First-principles data

[r2SCAN molecular dynamics] AlN(10-10) fully terminated with OH on the top Al atoms and H on the top N atoms, one per atom, recoil ejection of Al(OH) from the surface, 15.55 eV of recoil energy imparted along the outward normal to the entire Al(OH) moiety, attached via 3 Al–N bonds with its Al lying 2.16 Å beneath the topmost atom, 0.93 nm² simulation cell, 0 K, single run: kinetic energy of the Al(OH) along the normal (at 79.76 fs) = 0.97 eV, kinetic energy of the Al(OH) along the normal (at 104.53 fs) = 0.94 eV